DFT results

Compound & System & Theory & Remark & Arrhenius activation energy of molecular desorption at 250 °C [eV] & log10 of the frequency factor for molecular desorption in s⁻¹ at 250 °C & Common logarithm of k$_{des}$ in s⁻¹ for the molecularly adsorbed species leaving intact at 150 °C & Common logarithm of k$_{des}$ in s⁻¹ for the molecularly adsorbed species leaving intact at 250 °C & Common logarithm of k$_{des}$ in s⁻¹ for the molecularly adsorbed species leaving intact at 350 °C \\
\hline
W (110), bare & HfCl4 adsorbed on a full inhibitor layer of phenol (bound by phenol → C6H5O* + ½ H2; 2.7 per nm²), simulation cell cross-section 1.48 nm² & transition-state theory on r2SCAN+rVV10 & not checked against measurements; with estimated vibrations & 0.72 & 17.8 & 9.2 & 10.9 & 12.0 \\